Task: estimate the r2SCAN result for V_O containing one H in amorphous In_3Sn_1Zn_2O_x (charge +1, with H bonded to In at 1.96 Å, In at 2.12 Å, and 2.62 Å from the nearest O) (remark: a learned potential made the glass; this method's wavenumbers just missed their lab check).
Answer: frequency of the highest harmonic H mode 1068 cm^-1 and q_Bader(H) -0.48 e

Q: What does r2SCAN give for V_OH defect (one H inside an O vacancy) in amorphous InGaZnO₄ (charge -1, with H bonded to Zn at 1.54 Å, Ga at 1.95 Å, and 2.40 Å from the nearest O) (remark: a learned potential made the glass; this method's wavenumbers just missed their lab check)?
A: The frequency of the highest harmonic H mode is 1900 cm^-1 and the q_Bader(H) is -0.42 e.

Q: What does r2SCAN give for a-In-Ga-Zn-O (In:Ga:Zn = 5:1:3) containing an H_i defect (charge -1, with H bonded to In at 2.00 Å, In at 2.05 Å, In at 2.29 Å, and 2.45 Å from the nearest O) (remark: a learned potential made the glass; this method's wavenumbers just missed their lab check)?
A: The frequency of the highest harmonic H mode is 1064 cm^-1 and the q_Bader(H) is -0.47 e.

Q: What does r2SCAN give for an O vacancy holding one H in amorphous In-Ga-Zn oxide (In:Ga:Zn = 1:3:6) (charge -1, with H bonded to In at 1.73 Å, Zn at 2.00 Å, and 2.29 Å from the nearest O) (remark: a learned potential made the glass; this method's wavenumbers just missed their lab check)?
A: The frequency of the highest harmonic H mode is 1758 cm^-1 and the q_Bader(H) is -0.37 e.

Task: estimate the r2SCAN result for an O vacancy holding one H in amorphous In-Ga-Zn oxide (In:Ga:Zn = 1:2:1) (charge -1, with H bonded to Ga at 1.58 Å, Ga at 2.20 Å, and 2.39 Å from the nearest O) (remark: a learned potential made the glass; this method's wavenumbers just missed their lab check).
Answer: frequency of the highest harmonic H mode 1849 cm^-1 and q_Bader(H) -0.46 e

Q: What does r2SCAN give for an O vacancy holding one H in amorphous Ga-Zn oxide (Ga:Zn = 1:5) (charge -1, with H bonded to Zn at 1.67 Å, Ga at 1.79 Å, and 2.55 Å from the nearest O) (remark: a learned potential made the glass; this method's wavenumbers just missed their lab check)?
A: The frequency of the highest harmonic H mode is 1499 cm^-1 and the q_Bader(H) is -0.44 e.

Q: What does r2SCAN give for H_O in a-InZnO (In:Zn = 5:1) (charge -1, with H bonded to Zn at 1.75 Å, In at 2.06 Å, In at 2.13 Å, In at 2.30 Å, and 2.41 Å from the nearest O) (remark: a learned potential made the glass; this method's wavenumbers just missed their lab check)?
A: The frequency of the highest harmonic H mode is 1176 cm^-1 and the q_Bader(H) is -0.51 e.

Task: estimate the r2SCAN result for V_O containing one H in amorphous In_1Ga_4Zn_1O_x (charge -1, with H bonded to Ga at 1.67 Å, Ga at 1.90 Å, and 2.42 Å from the nearest O) (remark: a learned potential made the glass; this method's wavenumbers just missed their lab check).
Answer: frequency of the highest harmonic H mode 1549 cm^-1 and q_Bader(H) -0.48 e

Q: What does r2SCAN give for V_O containing one H in amorphous In_1Ga_1Zn_2O_x (charge -1, with H bonded to Zn at 1.64 Å, Zn at 1.78 Å, and 2.44 Å from the nearest O) (remark: a learned potential made the glass; this method's wavenumbers just missed their lab check)?
A: The frequency of the highest harmonic H mode is 1469 cm^-1 and the q_Bader(H) is -0.44 e.

Q: What does r2SCAN give for a-In-Ga-Zn-O (In:Ga:Zn = 2:3:1) containing an H_i defect (charge -1, with H bonded to In at 1.96 Å, In at 2.02 Å, and 2.55 Å from the nearest O) (remark: a learned potential made the glass; this method's wavenumbers just missed their lab check)?
A: The frequency of the highest harmonic H mode is 1287 cm^-1 and the q_Bader(H) is -0.49 e.

Q: What does r2SCAN give for V_O containing one H in amorphous In_10Ga_1Zn_1O_x (charge -1, with H bonded to In at 1.78 Å, and 2.63 Å from the nearest O) (remark: a learned potential made the glass; this method's wavenumbers just missed their lab check)?
A: The frequency of the highest harmonic H mode is 1570 cm^-1 and the q_Bader(H) is -0.43 e.

Task: estimate the r2SCAN result for interstitial H in amorphous In-Ga oxide (In:Ga = 1:2) (charge -1, with H bonded to In at 1.85 Å, In at 1.97 Å, and 2.45 Å from the nearest O) (remark: a learned potential made the glass; this method's wavenumbers just missed their lab check).
Answer: frequency of the highest harmonic H mode 1400 cm^-1 and q_Bader(H) -0.44 e